Formula & Symmetry & Method & E$_{CBM}$ − E$_{pin}$ for n-type doping [eV] & E$_{F}$ − E$_{V}$ at the p-type doping limit [eV] \\
\hline
Hg$_{2}$Mg$_{2}$Te$_{3}$Se & C2 & the study of doping limits (r2SCAN+rVV10, against HSE06's band edges) & -0.008 & 0.24 \\
ZrSe2 & R-3m & the study of doping limits (r2SCAN+rVV10, against HSE06's band edges) & -0.86 & 0.34 \\